Calculated properties

compound & system & method & remark & ⁶⁷Zn NQCC (C_Q) [MHz] \\
\hline
a-InZnO (In:Zn = 1:3) & Zn atom (bonded to 4 O; 3.81 Å from the defect) at interstitial H (charge +1; as a hydroxyl; nearest metals Zn at 2.5 Å, Zn at 2.5 Å, Zn at 2.6 Å, Zn at 2.6 Å and Zn at 2.6 Å) & HSE06 on r²SCAN geometries & such values missed their lab check; a learned potential made the glass; includes a lasting rearrangement of the glass; the sign means little, as η is near 1 & -24.6 \\